Simulation summary

Compound, Theory, Remark, Result
gas-phase reaction Hf(OH)(OMe)3 → Hf(OH)(OMe)2 + OMe, ωB97M(2)//PBE0-D3(BJ), not checked against measurements, BDE_298 485.2 kJ/mol
gas-phase reaction SbEt3 → SbEt2 + Et, CCSD(T)//PBE0-D3(BJ), -, BDE_298 237.2 kJ/mol
gas-phase reaction ZnH(iBu) → ZnH + iBu, r²SCAN-D4//PBE0-D3(BJ), the same calculation in ωB97M-V missed its lab check, BDE_298 268.6 kJ/mol
the gas-phase reaction W(C2H4)(CO)5 → W(CO)5 + C2H4, r²SCAN-D4//PBE0-D3(BJ), this method missed its lab check, BDE_298 138.6 kJ/mol
gas-phase reaction SnH3Br → SnH3 + Br, r²SCAN-D4//PBE0-D3(BJ), -, BDE_298 329.6 kJ/mol
gas-phase reaction Ta(NEtMe)5 → Ta(NEtMe)4 + NEtMe, ωB97M-V//PBE0-D3(BJ), not checked against measurements, BDE_298 272.9 kJ/mol; Gibbs free energy change of the reaction at 298 K and 1 bar 200 kJ/mol; Gibbs free energy change of the reaction at 500 K and 1 bar 152 kJ/mol; Gibbs free energy change of the reaction at 700 K and 1 bar 105 kJ/mol
the gas-phase reaction SiH2Cl2 → SiH2Cl + Cl, r²SCAN-D4//PBE0-D3(BJ), -, BDE_298 450.1 kJ/mol
gas-phase reaction Rh(OAc)3 → Rh(OAc)2 + OAc, PBE0-D3(BJ), not checked against measurements, "BDE_298 281.8 kJ/mol; reaction entropy ΔSr (298 K, 1 bar) 201 J/(mol K)"
gas-phase reaction ScCp2(iPr) → ScCp2 + iPr, PBE0-D3(BJ), not checked against measurements, "BDE_298 210.8 kJ/mol; reaction entropy ΔSr (298 K, 1 bar) 214 J/(mol K)"
the gas-phase reaction PMe3 → PMe2 + Me, r²SCAN-D4//PBE0-D3(BJ), -, BDE_298 281.7 kJ/mol
gas-phase reaction Ge(NMe2)2(OiPr)2 → Ge(NMe2)2(OiPr) + OiPr, r²SCAN-D4//PBE0-D3(BJ), not checked against measurements, BDE_298 350.4 kJ/mol
the gas-phase reaction Pt(PMe3)3 → Pt(PMe3)2 + PMe3, PBE0-D3(BJ), not checked against measurements, "BDE_298 107.6 kJ/mol; reaction entropy ΔSr (298 K, 1 bar) 154 J/(mol K)"